First-principles data

the gas-phase dissociation SiH2MeCl⁻ → SiHMeCl⁻ + H by ωB97M-V//ωB97X-D3(BJ) (remark: not checked against measurements; the ion is at best metastable) → 0 K dissociation energy 1.66 eV
gas-phase dissociation Et2S2⁺ → CH3CHSSCH2CH3⁺ + H, parent molecule: diethyl disulfide by ωB97M-V//ωB97X-D3(BJ) (remark: not checked against measurements) → 0 K dissociation energy 2.58 eV
the gas-phase dissociation SnF2Cl2⁺ → SnFCl2 + F⁺ by ωB97M-V//ωB97X-D3(BJ) (remark: not checked against measurements) → 0 K dissociation energy 10.05 eV
gas-phase dissociation InMePh⁻ → InPh + CH3⁻ by ωB97M-V//ωB97X-D3(BJ) (remark: not checked against measurements) → 0 K dissociation energy 2.58 eV
the gas-phase dissociation CBr2I2⁺ (rearranged) → CBr2I + I⁺ by ωB97M-V//ωB97X-D3(BJ) (remark: not checked against measurements) → 0 K dissociation energy 2.76 eV
gas-phase dissociation Pt(CO)2(SMe2)⁺ → Pt(CO)(SMe2) + CO⁺ by ωB97M-V//ωB97X-D3(BJ) (remark: not checked against measurements) → 0 K dissociation energy 7.76 eV
CFClBrI⁻(g) → CFBrI⁻(g) + Cl(g) by ωB97M-V//ωB97X-D3(BJ) (remark: not checked against measurements) → 0 K dissociation energy 2.41 eV
the gas-phase dissociation ZnH(hmds)⁺ → Zn(hmds) + H⁺, hmds: bis(trimethylsilyl)amido by ωB97M-V//ωB97X-D3(BJ) (remark: not checked against measurements) → 0 K dissociation energy 8.91 eV
gas-phase dissociation MoMe(CO)3⁺ → MoMe(CO)2 + CO⁺ by ωB97M-V//ωB97X-D3(BJ) (remark: not checked against measurements) → 0 K dissociation energy 8.63 eV
loss of Cl⁺ from gas-phase AlClBr⁺ leaving neutral AlBr by ωB97M-V//ωB97X-D3(BJ) (remark: not checked against measurements) → 0 K dissociation energy 8.25 eV
gas-phase dissociation n-C4H10⁺ → nPr + CH3⁺, parent molecule: butane by ωB97M-V//ωB97X-D3(BJ) (remark: not checked against measurements) → 0 K dissociation energy 3.37 eV
gas-phase dissociation GaMe(NMe3)⁺ → GaMe + NMe3⁺ by ωB97M-V//ωB97X-D3(BJ) (remark: not checked against measurements) → 0 K dissociation energy 1.77 eV
gas-phase reaction HfCl4(CO)⁻ → HfCl3(CO) + Cl⁻ by ωB97M-V//ωB97X-D3(BJ) (remark: not checked against measurements) → 0 K dissociation energy 2.99 eV
the gas-phase dissociation CH2Br2⁻ (in loosely held pieces) → CH2Br⁻ + Br by ωB97M-V//ωB97X-D3(BJ) (remark: not checked against measurements) → 0 K dissociation energy 2.66 eV
breakup of the gaseous Ag(OH)⁺ ion into a singly charged silver cation and neutral OH by ωB97M-V//ωB97X-D3(BJ) (remark: not checked against measurements) → 0 K dissociation energy 0.91 eV
NbF5⁻(g) → NbF4⁻(g) + F(g) by ωB97M-V//ωB97X-D3(BJ) (remark: not checked against measurements) → 0 K dissociation energy 5.53 eV
the gas-phase dissociation CCl3O⁻ → COCl2⁻ + Cl, parent molecule: trichloromethoxy radical by ωB97M-V//ωB97X-D3(BJ) (remark: not checked against measurements) → 0 K dissociation energy 2.94 eV
the gas-phase dissociation WF5Cl⁻ → WF5⁻ + Cl by ωB97M-V//ωB97X-D3(BJ) (remark: not checked against measurements) → 0 K dissociation energy 4.33 eV
gas-phase cleavage of the parent ion H3PO4⁺ into the fragment ion HOPO2OH⁺ and atomic H, parent molecule: phosphoric acid by ωB97M-V//ωB97X-D3(BJ) (remark: not checked against measurements) → 0 K dissociation energy 4.95 eV
gas-phase fragmentation of precursor ion [InCl3(AsH3)]⁻ (a loose complex) to product ion [InCl3]⁻ by neutral loss of AsH3 by ωB97M-V//ωB97X-D3(BJ) (remark: not checked against measurements) → 0 K dissociation energy 0.15 eV
gas-phase dissociation SiMe3(vinyl)⁺ → SiMe2(vinyl)⁺ + CH3 by ωB97M-V//ωB97X-D3(BJ) (remark: not checked against measurements) → 0 K dissociation energy 0.85 eV
gas-phase formation of OH⁻ from Nb(OH)⁻ by loss of atomic Nb by ωB97M-V//ωB97X-D3(BJ) (remark: not checked against measurements) → 0 K dissociation energy 3.74 eV
gas-phase cleavage of the parent ion HfOI2⁺ into the fragment ion HfI2⁺ and atomic O by ωB97M-V//ωB97X-D3(BJ) (remark: not checked against measurements) → 0 K dissociation energy 5.34 eV
gas-phase dissociation TiCl4(PMe3)⁻ → TiCl3(PMe3) + Cl⁻ by ωB97M-V//ωB97X-D3(BJ) (remark: not checked against measurements; far from the other functionals) → 0 K dissociation energy 2.24 eV